Computed values

Within r²SCAN, Hf$_{3}$InN [Cmcm] is found to have a stiffness coefficient c$_{44}$ of 83.7 GPa, a stiffness coefficient c$_{55}$ of 106 GPa and a stiffness coefficient c$_{66}$ of 110 GPa.

Within r²SCAN, BaScPd [P4/nmm] is found to have a ΔH$_{f}$ of -0.50 eV per atom.

Within r²SCAN with spin–orbit coupling, CaSO$_{4}$·2H$_{2}$O gypsum is found to have a valence-band spin-splitting energy of 0.00 meV, a spin-splitting parameter α of the valence band of 0.00 eV Å, a spin-orbit-induced spin splitting in the conduction band of 0.00 meV and a conduction-band spin-splitting coefficient α of 0.00 eV Å.

Within r²SCAN+rVV10, Ba$_{3}$As$_{2}$O [Pbam] is found to have a bulk elastic modulus of 41 GPa.